compound  symmetry  theory  density of states within about 0.4 eV of the Fermi level [states/eV per atom]
Rh2PdZn3  P4/mmm, No. 123  DFT-HSE06  0.296
Mg12Sc  I4/mmm  HSEsol  0.392